Crystal, Space group, Method, ΔE_f [eV per atom]
MnMo₂Rh₃, No. 123, r²SCAN, -0.26
B₄GaNbTi₂, No. 156, GGA-PBE, -0.86